Simulation summary

## Au₂ZnAl (C2/m, No. 12)
r²SCAN results
ε_1 at 633 nm: -18
imaginary dielectric function ε_2(633 nm): 29

## CaCoSn₃ (I4mm, No. 107)
r²SCAN results
ε_1 at 633 nm: -5.4
imaginary dielectric function ε_2(633 nm): 22